DFT results

HSE06 (relaxed in HSE06) + transition-state theory with r2SCAN prefactors run on H_i in a-In-Si-Zn-O (In:Si:Zn = 3:1:2), 145-atom sample no. 3 (remark: a learned potential made the glass; the activation energy is too high, to judge by measurements on In-Ga-Zn oxides) finished: log₁₀(D / cm² s⁻¹) at 100 °C for E_F = E_CBM, including trapping at q = -1 = -17.1, log₁₀(D / cm² s⁻¹) at 200 °C for E_F = E_CBM, including trapping at q = -1 = -13.9, log₁₀(D / cm² s⁻¹) at 300 °C for E_F = E_CBM, including trapping at q = -1 = -11.8, log₁₀(D / cm² s⁻¹) at 400 °C for E_F = E_CBM, including trapping at q = -1 = -10.3
HSE06 (relaxed in HSE06) + transition-state theory with r2SCAN prefactors run on H_i in a-In-Ga-Zn-O (In:Ga:Zn = 1:1:2), 162-atom sample no. 4 (remark: a learned potential made the glass; the activation energy is too high, to judge by measurements) finished: lg(D / cm² s⁻¹) at 100 °C for q = +1 = -20.8, lg(D / cm² s⁻¹) at 200 °C for q = +1 = -16.8, lg(D / cm² s⁻¹) at 300 °C for q = +1 = -14.1, lg(D / cm² s⁻¹) at 400 °C for q = +1 = -12.3
r2SCAN + transition-state theory run on interstitial H in amorphous In-Ga-Zn oxide (In:Ga:Zn = 10:1:1), 177-atom sample no. 1 (remark: a learned potential made the glass; the activation energy is too high, to judge by measurements) finished: lg(D / cm² s⁻¹) at 100 °C for q = +1 = -21.0, lg(D / cm² s⁻¹) at 200 °C for q = +1 = -16.7, lg(D / cm² s⁻¹) at 300 °C for q = +1 = -13.9, lg(D / cm² s⁻¹) at 400 °C for q = +1 = -11.9
HSE06 (relaxed in HSE06) + transition-state theory with r2SCAN prefactors run on interstitial H in amorphous In-W-Zn oxide (In:W:Zn = 3:1:2), 155-atom sample no. 6 (remark: a learned potential made the glass; the activation energy is too high, to judge by measurements on In-Ga-Zn oxides) finished: lg(D / cm² s⁻¹) at 100 °C for q = +1 = -17.0, lg(D / cm² s⁻¹) at 200 °C for q = +1 = -13.7, lg(D / cm² s⁻¹) at 300 °C for q = +1 = -11.6, lg(D / cm² s⁻¹) at 400 °C for q = +1 = -10.1
DD-PBE0 + transition-state theory with r2SCAN prefactors run on interstitial hydrogen in amorphous indium–gallium–tin–zinc oxide, In:Ga:Sn:Zn = 2:1:1:2, mean over samples (remark: a learned potential made the glass; the activation energy is too high, to judge by measurements on In-Ga-Zn oxides) finished: lg(D / cm² s⁻¹) at 100 °C for q = +1 = -18.7, lg(D / cm² s⁻¹) at 200 °C for q = +1 = -15.0, lg(D / cm² s⁻¹) at 300 °C for q = +1 = -12.6, lg(D / cm² s⁻¹) at 400 °C for q = +1 = -10.9
HSE06 + transition-state theory with r2SCAN prefactors run on oxygen vacancy in amorphous In–Ga–Zn–O (In:Ga:Zn = 5:1:6), 162-atom sample no. 3 (remark: a learned potential made the glass; not checked against measurements; corrected for the glass's own relaxation) finished: lg(D / cm² s⁻¹) at 100 °C for q = +2 = -22.9, lg(D / cm² s⁻¹) at 200 °C for q = +2 = -18.6
HISS + transition-state theory with r2SCAN prefactors run on interstitial H in amorphous In-Zn oxide (In:Zn = 1:3), 153-atom sample no. 3 (remark: a learned potential made the glass; the activation energy is too high, to judge by measurements) finished: lg(D / cm² s⁻¹) at 100 °C for q = +1 = -21.4